Calculated properties

* (010)-oriented ordered GeSe0.75S0.25 surface (space group Pmn21, #31), Ge2SeS termination above Ge2Se2: DFT (r2SCAN) tensile surface stress averaged over directions 0.6 N/m
* SrAu3Al2 (space group Pnma), (001) surface, ending in Sr (out of SrAu) over Au (out of SrAu) and 2 Al: DFT (r2SCAN) tensile surface stress averaged over directions 0.3 N/m